First-principles data

formula; space group; case; theory; remark; result
HfZrO4; Pc; Rh on Hf's site, polar orthorhombic phase, Hf and Zr in alternate (001) planes, charge 0, spin 1/2, about C1 symmetry, nucleus: O with 1 Rh at 1.94 Å and 2 Zr at 2.06 to 2.21 Å, 1.94 Å from the atom with the most spin; r²SCAN on HSE06 geometries; in a test radical the isotropic part was over 25% off the all-electron value; "isotropic hyperfine parameter a for ¹⁷O -17.8 MHz; uniaxial hyperfine constant b of the oxygen-17 nucleus (A∥ = a + 2b) -14.2 MHz"
monoclinic hafnium(IV) oxide; P2_1/c; substitutional Ti on the Hf site adjacent to substitutional Sn on the Hf site, charge +1, spin 1/2, about C1 symmetry, nucleus: O with 3 Hf at 2.03 to 2.15 Å, 2.72 Å from the atom with the most spin; r²SCAN on HSE06 geometries; in a test radical the isotropic part was over 25% off the all-electron value; "isotropic hyperfine parameter a for ¹⁷O -10.0 MHz; uniaxial hyperfine constant b of the oxygen-17 nucleus (A∥ = a + 2b) -9.49 MHz"
α-quartz silicon(IV) oxide; -; interstitial Cu adjacent to substitutional Mg on the Si site, charge +2, spin 3/2, about C1 symmetry, nucleus: O with 2 Si at 1.60 to 1.63 Å, 5.28 Å from the atom with the most spin; HSE; -; "isotropic hyperfine parameter a for ¹⁷O -3.86 MHz; uniaxial hyperfine constant b of the oxygen-17 nucleus (A∥ = a + 2b) -5.35 MHz; CQ(¹⁷O) -4.55 MHz; asymmetry parameter η 0.28; net spin within the atom's Voronoi cell 0.085 electrons; PAW-sphere s spin population of the atom 0.002 electrons"
theta-aluminum(III) oxide; C2/m; interstitial H adjacent to interstitial H, charge +1, spin 1/2, about C1 symmetry, nucleus: O with 3 Al at 1.77 to 1.87 Å, 2.19 Å from the atom with the most spin; PBEsol on HSE06 geometries; this charge is never the stable one; "isotropic hyperfine parameter a for ¹⁷O -39.3 MHz; uniaxial hyperfine constant b of the oxygen-17 nucleus (A∥ = a + 2b) -8.14 MHz; CQ(¹⁷O) 2.71 MHz; net spin within the atom's Voronoi cell 0.049 electrons"
periclase (magnesium monoxide); -; substitutional Na on the Mg site adjacent to substitutional N on the O site, charge 0, spin 1, about C2v symmetry, nucleus: O with 5 Mg at 2.02 to 2.12 Å and 1 Na at 2.22 Å, 3.08 Å from the atom with the most spin, mean of 4 alike; DD-PBE0 on HSE06 geometries; -; "isotropic hyperfine parameter a for ¹⁷O -1.68 MHz; uniaxial hyperfine constant b of the oxygen-17 nucleus (A∥ = a + 2b) -1.97 MHz; CQ(¹⁷O) 1.13 MHz; net spin within the atom's Voronoi cell 0.019 electrons"
hexagonal La2O3; P-3m1; Y on La's site, charge -1, spin 1/2, about Cs symmetry, nucleus: O with 1 Y at 2.28 Å and 3 La at 2.30 to 2.35 Å, 4.57 Å from the atom with the most spin; DD-PBE0 on HSE06 geometries; the defect's images may have set the spin's place; "isotropic hyperfine parameter a for ¹⁷O -2.06 MHz; uniaxial hyperfine constant b of the oxygen-17 nucleus (A∥ = a + 2b) -3.50 MHz; CQ(¹⁷O) 0.89 MHz; net spin within the atom's Voronoi cell 0.063 electrons"
rutile titanium(IV) oxide; -; interstitial H adjacent to substitutional Ga on the Ti site, charge -1, spin 1/2, about C1 symmetry, nucleus: O with 3 Ti at 1.86 to 2.04 Å, 2.04 Å from the atom with the most spin; PBEsol on HSE06 geometries; -; "isotropic hyperfine parameter a for ¹⁷O 3.72 MHz; uniaxial hyperfine constant b of the oxygen-17 nucleus (A∥ = a + 2b) -1.76 MHz; net spin within the atom's Voronoi cell 0.011 electrons"
tetragonal SrTiO3; I4/mcm; Al on Ti's site next to a vacancy of O, charge +2, spin 1/2, on the O site with 4 Sr and 2 Ti at a mean 2.49 Å, about C1 symmetry, nucleus: O with 1 Al at 1.85 Å, 1 Ti at 2.28 Å and 4 Sr at 2.70 to 2.93 Å, with the most spin, mean of 2 alike; HSE; some of the distortion may be the host's own; "isotropic hyperfine parameter a for ¹⁷O -49.8 MHz; uniaxial hyperfine constant b of the oxygen-17 nucleus (A∥ = a + 2b) -75.4 MHz; CQ(¹⁷O) -7.58 MHz; asymmetry parameter η 0.29; net spin within the atom's Voronoi cell 0.475 electrons; PAW-sphere s spin population of the atom 0.010 electrons"
zircon-type hafnium(IV) silicate; -; substitutional N on the O site adjacent to substitutional B on the Si site, charge -1, spin 1/2, about Cs symmetry, nucleus: O with 1 Si at 1.62 Å and 2 Hf at 2.11 to 2.25 Å, 2.86 Å from the atom with the most spin, mean of 2 alike; DD-PBE0 on HSE06 geometries; -; "isotropic hyperfine parameter a for ¹⁷O -2.21 MHz; uniaxial hyperfine constant b of the oxygen-17 nucleus (A∥ = a + 2b) -1.42 MHz; net spin within the atom's Voronoi cell 0.006 electrons"
monoclinic zirconium(IV) oxide; P2_1/c; substitutional Ti on the Zr site adjacent to substitutional C on the O site, charge -1, spin 1/2, on the O site with 4 Zr at a mean 2.21 Å, about C1 symmetry, nucleus: O with 3 Zr at 2.10 to 2.23 Å and 1 Ti at 2.42 Å, 2.66 Å from the atom with the most spin; DD-PBE0 on HSE06 geometries; this charge is never the stable one; "isotropic hyperfine parameter a for ¹⁷O -14.2 MHz; uniaxial hyperfine constant b of the oxygen-17 nucleus (A∥ = a + 2b) -3.94 MHz; CQ(¹⁷O) -1.12 MHz; net spin within the atom's Voronoi cell 0.026 electrons"
alpha-quartz GeO2; P3121; Hf on Ge's site next to a vacancy of O, charge +1, spin 1/2, about C1 symmetry, nucleus: O with 2 Ge at 1.74 to 1.77 Å, 1.77 Å from the atom with the most spin; PBEsol on HSE06 geometries; this charge is never the stable one; "isotropic hyperfine parameter a for ¹⁷O -79.8 MHz; uniaxial hyperfine constant b of the oxygen-17 nucleus (A∥ = a + 2b) -12.4 MHz; CQ(¹⁷O) -7.55 MHz; net spin within the atom's Voronoi cell 0.082 electrons"
monoclinic gallium sesquioxide; -; substitutional N on the O site adjacent to substitutional Cl on the O site, charge +1, spin 1/2, on the O site with 3 Ga at a mean 1.91 Å and the O site with 3 Ga at a mean 1.87 Å, about C1 symmetry, nucleus: O with 3 Ga at 1.84 to 1.97 Å, 2.67 Å from the atom with the most spin; HSE; -; "isotropic hyperfine parameter a for ¹⁷O -21.9 MHz; uniaxial hyperfine constant b of the oxygen-17 nucleus (A∥ = a + 2b) -9.60 MHz; CQ(¹⁷O) 5.45 MHz; asymmetry parameter η 0.02; net spin within the atom's Voronoi cell 0.054 electrons; PAW-sphere s spin population of the atom 0.003 electrons"
C-type yttrium sesquioxide; -; O vacancy adjacent to substitutional Ge on the Y site, charge -2, spin 1/2, on the Y site with 6 O at a mean 2.28 Å, about C1 symmetry, nucleus: O with 4 Y at 2.27 to 2.36 Å, 3.7 Å from the atom with the most spin; DD-PBE0 on HSE06 geometries; -; "isotropic hyperfine parameter a for ¹⁷O -8.32 MHz; uniaxial hyperfine constant b of the oxygen-17 nucleus (A∥ = a + 2b) -2.68 MHz; CQ(¹⁷O) 0.78 MHz; net spin within the atom's Voronoi cell 0.034 electrons"
zirconium(IV) silicate (ZrSiO4); I4_1/amd; substitutional La on the Zr site adjacent to substitutional La on the Zr site, charge +2, spin 2, about C2 symmetry, nucleus: O with 1 Si at 1.67 Å and 2 Zr at 2.24 to 2.32 Å, 5.67 Å from the atom with the most spin, mean of 2 alike; PBEsol on HSE06 geometries; the defect's images may have set the spin's place; "isotropic hyperfine parameter a for ¹⁷O -8.18 MHz; uniaxial hyperfine constant b of the oxygen-17 nucleus (A∥ = a + 2b) -12.6 MHz; CQ(¹⁷O) -3.19 MHz; net spin within the atom's Voronoi cell 0.325 electrons"